Calculated properties

Crystal	Symmetry	Method	Remark	Result
Sc₇Hf₁₂TiMo₄N₂₄	C2	r²SCAN	-	density 9.98 g/cm³; energy above competing phases 17 meV/atom; cohesive energy 6.95 eV/atom; states at Fermi level 0.07 per eV per atom
Ca₂Ge₄O₉	P1̄	r²SCAN	-	volume 14.1 Å³ per atom
La₅Nd₃O₁₂	I2₁3	HSE	4f levels left out	calculated least direct gap 5.21 eV; calculated band gap with spin-orbit coupling 5.09 eV
LaCu3S3	R-3c	HSE06+D3	-	calculated least direct gap 1.49 eV; calculated band gap with spin-orbit coupling 0.70 eV; density 6.01 g/cm³; energy above competing phases 114 meV/atom
V₄Mn₃Cu	Pmma	r²SCAN	the magnetic order is undecided	largest atomic moment 2.52 μB; magnetisation 0.00 T; size of the spin polarisation at Fermi level 0.00 %
Bi₂Ni(TeO₆)(SeO₄)₂	P3̄1c	r2SCAN+rVV10	-	bulk modulus 59 GPa
Bi₆Hf₉Te₁₆	P1̄	r2SCAN+rVV10	-	net moment 0.00 μB per atom
Sr₂AlNbO₆	Fm3̄m	r²SCAN	-	bulk modulus 185 GPa